DFT results

Formula & System & Method & Remark & Highest harmonic wavenumber of H [cm-1] & Bader charge of H [e] \\
\hline
hydrogen interstitial (H_i) in a-In-Sn-Zn-O with In:Sn:Zn = 3:1:2 & charge -1, with H bonded to Zn at 1.72 Å, In at 2.01 Å, and 2.54 Å from the nearest O & r2SCAN & a learned potential made the glass; this method's wavenumbers just missed their lab check & 1404 & -0.47 \\
H_i in a-InGaZnO$_4$ (quench rate 3 K/ps) & charge -1, with H bonded to Zn at 1.69 Å, Zn at 1.87 Å, In at 2.18 Å, and 2.42 Å from the nearest O & r2SCAN & a learned potential made the glass; this method's wavenumbers just missed their lab check & 1360 & -0.48 \\
hydrogen-occupied oxygen vacancy (one H) in a-In-Ga-Zn-O, metal atomic ratio In:Ga:Zn = 1:1:2 & charge +1, with H bonded to Zn at 1.66 Å, Zn at 1.81 Å, and 2.61 Å from the nearest O & r2SCAN & a learned potential made the glass; this method's wavenumbers just missed their lab check & 1426 & -0.41 \\
single H trapped at an O vacancy in amorphous In–W–O with an In:W cation ratio of 14:1 & charge +1, with H bonded to In at 1.98 Å, In at 2.15 Å, and 2.61 Å from the nearest O & r2SCAN & a learned potential made the glass; this method's wavenumbers just missed their lab check & 1102 & -0.49 \\
interstitial H in amorphous In-Ga oxide (In:Ga = 2:1) & charge -1, with H bonded to In at 1.76 Å, In at 2.22 Å, and 2.16 Å from the nearest O & r2SCAN & a learned potential made the glass; this method's wavenumbers just missed their lab check & 1729 & -0.45 \\
hydrogen interstitial (H_i) in a-In-Ga-Zn-O with In:Ga:Zn = 2:3:1 & charge -1, with H bonded to Zn at 1.62 Å, Ga at 1.87 Å, and 2.42 Å from the nearest O & r2SCAN & a learned potential made the glass; this method's wavenumbers just missed their lab check & 1612 & -0.48 \\
single H trapped at an O vacancy in amorphous Ga–Zn–O with an Ga:Zn cation ratio of 2:1 & charge +1, with H bonded to Ga at 1.69 Å, Ga at 1.81 Å, and 2.74 Å from the nearest O & r2SCAN & a learned potential made the glass; this method's wavenumbers just missed their lab check & 1594 & -0.46 \\
single H trapped at an O vacancy in amorphous In–Zn–O with an In:Zn cation ratio of 1:5 & charge +1, with H bonded to Zn at 1.75 Å, In at 2.03 Å, and 2.79 Å from the nearest O & r2SCAN & a learned potential made the glass; this method's wavenumbers just missed their lab check & 1140 & -0.46 \\